We ran DFT (LDA) on the neutral H vacancy (V_H) (next to 4 Ti) in ZrTiH2 (P-4m2) (32-atom supercell) and found that its density of states within about 0.4 eV of the Fermi level is 0.673 states/eV per atom. We ran DFT-PBE on C incorporated on the N sublattice (C_N) in WC-type niobium nitride (-0.5% biaxial strain in the (0001) plane, 1/27 doping) and found that its lattice constant a is 2.945 Å, its lattice constant c is 2.887 Å, its mean distance from the doped site to its 6 nearest neighbours is 2.229 Å and its change in volume per atom is -0.038 %. When the (11-20) surface plane of 4H-zinc sulphide (P63mc) (film 7.7 angstroms in thickness) is calculated with DFT-PBE, the surface energy is 0.39 J/m2. When RbK5F6 (C2/m) is calculated with PET-MAD-S 1.6+D3(BJ) (machine-learned potential), the shear modulus (Hill average) is 20.31 GPa, the Young's modulus (Hill average) is 51.38 GPa, the highest zone-centre vibration of the computed cell is 272.8 cm⁻¹, the energy of mixing from KF and RbF in the Fm-3m structure is 3.781 meV/atom, the Poisson's ratio (Hill average) is 0.265 and the longitudinal speed of sound in a polycrystal is 4.705 km/s. When the (111) surface plane of cubic rubidium sulfide (film 9.0 angstroms in thickness) is calculated with DFT-PBE, the electron affinity is 1.17 eV. When the (010) surface plane of InGa2P3 (Imm2) (film 5.9 angstroms in thickness) is calculated with DFT-PBE (remark: doubtful: it includes the strain energy of another functional's geometry), the surface energy is 0.76 J/m2. When the (110) surface plane of Ta2N (ditantalum nitride) (I41/amd) (film 4.6 angstroms in thickness) is calculated with DFT (LDA) (remark: doubtful: it includes the strain energy of another functional's geometry), the surface energy is 3.55 J/m2. We ran DFT-r2SCAN on CdSnGe2O7 (C2) and found that its volume is 13.0 Å³/atom. When a sheet of W2SnMoS6Se2 is calculated with DFT (LDA), the calculated band gap is 0.00 eV. We ran DFT (LDA) on Sn incorporated on the Sb sublattice (Sn_Sb) in GeBiSbS4 (R3m) (1/4 substitution) and found that its calculated gap between filled and empty levels is 0.000 eV and its calculated widest gap near the Fermi level is 0.232 eV. We ran DFT (LDA) on the neutral Ga vacancy (V_Ga) (site 1 of 4) in Ga4AlAs5 (Cm) (30-atom cell, μi = μi(pure element)) and found that its formation energy is 3.45 eV. When the (11-20) surface plane of LaAgO2 (P63/mmc) (film 3.8 angstroms in thickness) is calculated with DFT-PBE, the mean distance to the nearest neighbour is 2.071 Å, the distance between the film's outermost nuclei is 1.705 Å and the shortest distance between two atoms is 2.016 Å. We ran r2SCAN+D3(BJ)-ATM on the (110) surface plane of TaNbSe8 (P422) (film 16.7 angstroms in thickness) and found that its density of states at the Fermi level is 0.295 states/eV per atom. We ran PBE+D3(BJ)+SOC on Al6In2Te2Se3S3 (P3m1) and found that its formation energy is -0.55 eV/atom. We ran PBE+D3 on the (101) surface plane of defect stannite zinc indium selenide (I-42m) (film 10.5 angstroms in thickness) and found that its electron affinity is 4.75 eV. We ran DFT-PBEsol on a (001)-cut slab of TiO2 (titanium dioxide) (with a thickness of about 14 Å) and found that its electron affinity is 3.99 eV.